Simulation summary

1. carbon (C) in Fd-3m, (110)[1-10] shear loading, all other σij = 0: r2SCAN C–C distance for the most elongated C–C neighbor pair under 0% shear strain 1.541 Å, C–C distance for the most elongated C–C neighbor pair under 1.4% shear strain 1.541 Å, C–C distance for the most elongated C–C neighbor pair under 3.5% shear strain 1.542 Å, C–C distance for the most elongated C–C neighbor pair under 7% shear strain 1.544 Å, C–C distance for the most elongated C–C neighbor pair under 10.5% shear strain 1.549 Å, C–C distance for the most elongated C–C neighbor pair under 14% shear strain 1.555 Å
2. layer of Ti adatoms on the Si-terminated C49-TiSi2(021) surface (a < c < b setting), in-plane cell area 1.36 nm²: optB88-vdW//rev-vdW-DF2 (remark: not checked against measurements; the surface itself rearranges; lies above a mixture of thinner and denser layers in rev-vdW-DF2) average formation energy per adsorbate at a coverage of 7.4 nm⁻², relative to bulk Ti -0.14 eV
3. reduced-density amorphous InGaZnO4 (ρ = 5.53 g cm⁻³), Ga atom (bonded to 4 O; 3.91 Å from the defect) at an O vacancy (charge +2; the missing O was bonded to 2 In and 1 Ga; nearest metals In at 2.1 Å, In at 2.5 Å, Ga at 2.6 Å, Ga at 3.2 Å and Zn at 3.6 Å): r2SCAN (remark: such values missed their lab check; a learned potential made the glass; includes a lasting rearrangement of the glass) ⁷¹Ga quadrupole coupling constant (C_Q) -24.3 MHz, asymmetry ηQ of the quadrupole coupling tensor 0.36
4. net ALD reaction MoCl4(g) + 4/3 Si3H8(g) → MoSi2(s) + 16/3 H2(g) + 2 SiCl2(g): ωB97M(2) with measured sublimation enthalpies and rev-vdW-DF2's formation energy of the solid (remark: the same calculation in ωB97M-V missed its lab check) ΔH_298K for the reaction -2.67 eV
5. Ir thermal ALD on Ir(111) with a CpIr(CO)2–HI–H2 pulse sequence, doses: 10 Pa for 2 s then 100 Pa for 10 s then 100 Pa for 10 s, with 5 s purges: a mean-field microkinetic model on rev-vdW-DF2 (worse than guessing on published processes) (remark: this model missed its lab check; the precursor already loosens a ligand as it lands; the model has no sink for the precursor's carbon, so any that stays limits growth; no growth of Ir, with solid C favoured; that may be false, as this functional puts deposition too far uphill) net growth per cycle (GPC) of Ir at 200 °C 0.00 atoms/nm², net growth per cycle (GPC) of Ir at 300 °C 0.00 atoms/nm²
6. XeF2 adsorbed on Si(100)-(2×1) with one OH and one H per dimer, all OH on the same side of the row, molecular adsorption, coverage 0.85 nm⁻²: r2SCAN+rVV10 (remark: not checked against measurements; at best metastable, as a reacted form is lower in r2SCAN+rVV10) ΔE_ads (negative means binding) -0.46 eV
7. amorphous indium gallium zinc oxide with an atomic ratio of In:Ga:Zn = 4:2:3, O atom (bonded to 3 In and 1 Ga at 1.90 to 2.29 Å), quenched structure 6, no defects: r2SCAN with semicore states (remark: such values missed their lab check; a learned potential made the glass) ¹⁷O C_Q 3.73 MHz
8. wurtzite AlN containing 50 at.% yttrium relative to total cations, σ = 0, single SQS configuration, Al24Y24N48: r2SCAN+rVV10 (remark: the same calculation in HSE06 missed its lab check) calculated band-gap energy (counting any defect levels) 2.62 eV
9. amorphous In-Ga-Zn oxide (In:Ga:Zn = 2:3:1), O atom (neighbours In at 2.11 Å (which has 5 O), Ga at 2.14 Å (5 O), In at 2.20 Å (6 O), In at 2.36 Å (4 O); 3.3 Å from the defect) at an O vacancy holding one H (charge 0; as H on metal; the missing O was bonded to 1 In and 2 Ga; nearest metals In at 1.8 Å, Ga at 1.9 Å, Ga at 2.4 Å, Zn at 2.8 Å and In at 3.0 Å): r2SCAN (remark: a learned potential made the glass; this form is never the stable one in HSE06) s-like net spin within the atom's PAW radius 0.008 electrons, atomic p spin population (PAW sphere) 0.064 electrons
10. PtF3* ⟶ PtF2* + F* at the Si-terminated (011) facet of PtSi (lattice constants b < a < c): rev-vdW-DF2 (remark: this method puts whole depositions too far uphill) reaction energy with each species adsorbed separately -1.18 eV
11. gas-phase ion-pair formation e⁻ + SnMe(vinyl) → Sn(vinyl)⁺ + CH3⁻ + e⁻: B2GP-PLYP-D3(BJ)//ωB97X-D3(BJ) (remark: not checked against measurements) thermochemical reaction threshold ΔE(0 K) 9.06 eV
12. a-SiO2, reaction Si-O + HCl → Si-Cl + H-O of one molecule with one Si-O bond, single site chosen for a low-energy product: bond length 1.63 Å, Si under attack with 4 O neighbors, departing O with 2 Si neighbors and a bond angle of 143°: PBE0-D3(BJ) on r2SCAN+rVV10 geometries (remark: barely checked against measurements; a learned potential made the glass; probably about 0.2 eV too low, to judge by coupled cluster on molecules) transition-state energy relative to the gas-phase molecule and pristine glass 0.99 eV, energy barrier relative to the most stable pre-reaction complex at the bond 1.44 eV